1. Cs2WBr4I2 [I4/mmm]: r2SCAN enthalpy of formation -1.23 eV atom⁻¹
2. Zr3Rh2Cu [P4/mmm, tetragonal]: PBEsol enthalpy of formation -0.57 eV atom⁻¹
3. V4SiSe8 [F-43m]: r2SCAN enthalpy of formation -0.85 eV atom⁻¹
4. CoRu5Sn6 [C2/m, monoclinic]: HSE06 enthalpy of formation -0.19 eV atom⁻¹
5. ZrIrAl [P-62m, hexagonal]: PBEsol enthalpy of formation -0.91 eV atom⁻¹
6. ScHfBi [P4/nmm]: revTPSS enthalpy of formation -0.47 eV atom⁻¹
7. PuOs2Ge2 [I4/mmm, tetragonal]: PET-OMat-S (machine-learned potential) enthalpy of formation -0.23 eV atom⁻¹
8. Mg2GeS4 [Fd-3m, cubic]: PBEsol enthalpy of formation -0.93 eV atom⁻¹
9. Ti3Ru2Al [P4/mmm, tetragonal]: PBEsol enthalpy of formation -0.60 eV atom⁻¹
10. Sr2ZnAsSb [Cmc21, orthorhombic]: PBEsol+D3 (remark: doubtful: it includes the strain energy of another functional's geometry) enthalpy of formation -0.92 eV atom⁻¹
11. ScAuIn [P-62m, hexagonal]: HSE06 enthalpy of formation -0.74 eV atom⁻¹
12. Sn6H12N3OP [R3m, rhombohedral]: MS1 (remark: doubtful: it includes the strain energy of another functional's geometry) enthalpy of formation 0.20 eV atom⁻¹